{"formula": "WPd4", "sg": "I4/m", "case": "lattice fixed to that of WNi4", "xc": "r2SCAN meta-GGA", "average nearest-neighbour interatomic distance [angstrom]": 2.504, "average nearest-neighbor distance at the 12-coordinate Pd site [angstrom]": 2.524}
{"formula": "Fr2CdTe2", "sg": "Ibam", "case": "lattice fixed to that of Fr2ZnTe2", "xc": "r2SCAN meta-GGA", "average nearest-neighbour interatomic distance [angstrom]": 3.250, "average nearest-neighbor distance at the 4-coordinate Cd site [angstrom]": 2.857}
{"formula": "Sn2Pb2S2TeSe", "sg": "Pm", "case": "+2.4% [100] uniaxial strain, lateral dimensions fixed", "xc": "r2SCAN+rVV10", "average nearest-neighbour interatomic distance [angstrom]": 2.761, "shortest Pb–X distance (X in the first shell) [angstrom]": 2.851, "longest Pb bond length in the first coordination shell [angstrom]": 3.667}
{"formula": "TiPt2", "sg": "I4/mmm", "case": "lattice fixed to that of HfPt2", "xc": "r2SCAN meta-GGA", "average nearest-neighbour interatomic distance [angstrom]": 2.742, "average nearest-neighbor distance at the 10-coordinate Ti site [angstrom]": 2.828}
{"formula": "CsGeSbI6", "sg": "P312", "case": "lattice fixed to that of TlGeSbI6", "xc": "r2SCAN meta-GGA", "average nearest-neighbour interatomic distance [angstrom]": 3.048, "average nearest-neighbor distance at the 6-coordinate Cs site [angstrom]": 3.615}
{"formula": "KBa2SbO5", "sg": "Immm", "case": "lattice fixed to that of KBa2BiO5", "xc": "r2SCAN meta-GGA", "average nearest-neighbour interatomic distance [angstrom]": 2.308, "average nearest-neighbor distance at the 6-coordinate Sb site [angstrom]": 2.053}
{"formula": "ZrPt2SSe5", "sg": "P3m1", "case": "+2.25% [0001] uniaxial strain, lateral dimensions fixed", "xc": "r2SCAN+D3(BJ)", "average nearest-neighbour interatomic distance [angstrom]": 2.547, "shortest S–X distance (X in the first shell) [angstrom]": 2.437, "longest S bond length in the first coordination shell [angstrom]": 2.437}
{"formula": "La4O", "sg": "Pm-3m", "case": "-2.4% biaxial strain in the (110) plane, other dimensions held", "xc": "r2SCAN meta-GGA", "average nearest-neighbour interatomic distance [angstrom]": 2.760, "shortest O–X distance (X in the first shell) [angstrom]": 2.537, "longest O bond length in the first coordination shell [angstrom]": 2.568}